First-principles data

| Compound | Symmetry | Theory | Shallow-donor binding energy in the hydrogenic effective-mass approximation [meV] | aB* of a hydrogen-like donor [angstrom] | Total (electronic + ionic) dielectric constant ε0 for screening of a point charge |
|---|---|---|---|---|---|
| CuGaTeSe | I212121, orthorhombic | r2SCAN+rVV10 | 6.2 | 90.1 | 12.9 |
| CaFe2O4-type calcium gallate | - | r2SCAN | 26.0 | 18.8 | 14.6 |